HSE06 predicts that VTlO$_3$ (space group Pbcm, #57) has a calculated E$_g$^dir of 4.08 eV.
HSE06 predicts that BaSrCaWO6 (space group Cm) has a calculated E$_g$^dir of 4.56 eV, a calculated band gap with SOC of 4.54 eV, a ρ$_{calc}$ of 6.31 g/cm3 and an E$_{compound}$ − E$_{competing}$ phases of 13 meV per atom.